DFT-r2SCAN predicts that K4SnSb2F14 (P-1) has a compression modulus of 28 GPa.